First-principles data

crystal & symmetry & system & method & energy relative to the unstrained cell [meV/atom] & mean in-plane stress, positive in tension [GPa] \\
\hline
Ga3Y6Mg2Si & I4mm & -0.8% isotropic strain within the (001) plane & MACE-MPA-0 (machine-learned potential) & 0.403 & -0.316 \\